Simulation summary

| crystal | system | method | remark | result |
|---|---|---|---|---|
| amorphous indium zinc oxide with an atomic In:Zn ratio of 1:1 | O atom (bonded to 3 In and 1 Zn; 3.96 Å from the defect) at an O vacancy (charge +2; the missing O was bonded to 4 In; nearest metals In at 1.7 Å, In at 2.5 Å, In at 2.7 Å, In at 2.7 Å and Zn at 3.5 Å) | LAK on r2SCAN geometries | such values missed their lab check; a learned potential made the glass; the structure isn't a minimum in HSE06 | ¹⁷O C_Q -2.57 MHz |
| amorphous gallium zinc oxide with an atomic Ga:Zn ratio of 1:1 | O atom (bonded to 2 Ga and 1 Zn at 1.84 to 1.98 Å), pristine, quenched model 6 | LAK on r2SCAN geometries | such values missed their lab check; a learned potential made the glass | ¹⁷O C_Q 4.84 MHz |
| amorphous In-Ga oxide (In:Ga = 1:2) | O atom (bonded to 1 In and 2 Ga; 3.09 Å from the defect) at an O vacancy holding two H (charge +2; as one H on metal and a hydroxyl; the missing O was bonded to 2 In and 1 Ga; nearest metals Ga at 1.9 Å, In at 2.7 Å, Ga at 3.0 Å, Ga at 3.2 Å and In at 3.4 Å) | LAK on r2SCAN geometries | such values missed their lab check; a learned potential made the glass | ¹⁷O C_Q -3.35 MHz |
| amorphous In-Ga oxide (In:Ga = 3:1) | O atom (bonded to 3 In; 3.42 Å from the defect) at interstitial H (charge -1; as a hydroxyl; nearest metals Ga at 2.7 Å, Ga at 2.7 Å, In at 2.8 Å, In at 2.8 Å and Ga at 3.2 Å) | HSE06 on r2SCAN geometries | such values missed their lab check; a learned potential made the glass; metals trap two of the electrons, and in HSE06 such forms are almost never as stable as charge +1; includes a lasting rearrangement of the glass | ¹⁷O C_Q 4.56 MHz |
| amorphous gallium zinc oxide with an atomic Ga:Zn ratio of 1:5 | O atom (bonded to 4 Zn at 1.96 to 2.06 Å) (the higher in coupling of 2 such), pristine, quenched model 5 | LAK on r2SCAN geometries | such values missed their lab check; a learned potential made the glass | ¹⁷O C_Q 2.52 MHz |
| non-crystalline In–Ga–Zn oxide with [In]:[Ga]:[Zn] = 2:3:1 | O atom (bonded to 2 In, 1 Ga and 1 Zn; 2.98 Å from the defect) at interstitial H (charge -1; as H on metal; nearest metals Ga at 1.7 Å, In at 2.2 Å, Ga at 2.8 Å, Zn at 2.9 Å and In at 3.0 Å) | DFT-r2SCAN | such values missed their lab check; a learned potential made the glass; usually not the lowest form at this charge; includes a lasting rearrangement of the glass | ¹⁷O C_Q -1.32 MHz; electric field gradient asymmetry parameter 0.74 |
| amorphous indium zinc oxide with an atomic In:Zn ratio of 5:1 | O atom (bonded to 3 In and 1 Zn; 3.00 Å from the defect) (the lower in coupling of 2 such) at an O vacancy (charge +2; the missing O was bonded to 1 In and 2 Zn; nearest metals In at 2.2 Å, Zn at 2.3 Å, Zn at 2.5 Å, In at 3.2 Å and In at 3.7 Å) | DFT-r2SCAN | such values missed their lab check; a learned potential made the glass | ¹⁷O C_Q 1.85 MHz; electric field gradient asymmetry parameter 0.50 |
| non-crystalline In–Ga–Zn oxide with [In]:[Ga]:[Zn] = 1:4:1 | O atom (bonded to 3 Ga; 3.31 Å from the defect) at an O vacancy holding one H (charge -1; as H on metal; the missing O was bonded to 1 In, 1 Ga and 1 Zn; nearest metals Ga at 1.5 Å, In at 1.8 Å, Zn at 2.3 Å, In at 3.4 Å and Ga at 3.6 Å) | HSE06 on r2SCAN geometries | such values missed their lab check; a learned potential made the glass; metals trap two of the electrons, and in HSE06 such forms are almost never as stable as charge +1 | ¹⁷O C_Q 4.59 MHz |
| amorphous In-Zn oxide (In:Zn = 1:3) | O atom (bonded to 4 Zn; 3.47 Å from the defect) at interstitial H (charge -1; as H on metal; nearest metals Zn at 1.6 Å, Zn at 1.7 Å, Zn at 2.8 Å, Zn at 3.1 Å and Zn at 3.2 Å) | HSE06 on r2SCAN geometries | such values missed their lab check; a learned potential made the glass; usually not the lowest form at this charge; includes a lasting rearrangement of the glass | ¹⁷O C_Q -2.35 MHz |
| amorphous In-Ga-Zn oxide (In:Ga:Zn = 1:3:6) | O atom (bonded to 2 Ga and 2 Zn; 3.87 Å from the defect) at an O vacancy holding one H (charge +1; as H on metal; the missing O was bonded to 1 Ga and 2 Zn; nearest metals Zn at 1.8 Å, Ga at 1.8 Å, Ga at 2.8 Å, Zn at 2.9 Å and Zn at 3.4 Å) | DFT-r2SCAN | such values missed their lab check; a learned potential made the glass | ¹⁷O C_Q -2.52 MHz; electric field gradient asymmetry parameter 0.57 |
| non-crystalline In–Ga–Zn oxide with [In]:[Ga]:[Zn] = 2:1:3 | O atom (bonded to 3 In; 3.38 Å from the defect) at interstitial H (charge -1; as a hydroxyl; nearest metals Zn at 2.5 Å, In at 2.7 Å, Zn at 2.7 Å, Zn at 2.8 Å and In at 3.1 Å) | LAK on r2SCAN geometries | such values missed their lab check; a learned potential made the glass; metals trap two of the electrons, and in HSE06 such forms are almost never as stable as charge +1; includes a lasting rearrangement of the glass | ¹⁷O C_Q 4.26 MHz |
| amorphous In-Ga-Zn oxide (In:Ga:Zn = 5:1:6) | O atom (bonded to 2 In and 1 Zn; 3.18 Å from the defect) at interstitial H (charge -1; as H on metal; nearest metals Zn at 1.6 Å, Zn at 1.7 Å, In at 3.1 Å, In at 3.4 Å and Zn at 3.4 Å) | LAK on r2SCAN geometries | such values missed their lab check; a learned potential made the glass; usually not the lowest form at this charge; includes a lasting rearrangement of the glass | ¹⁷O C_Q 4.00 MHz |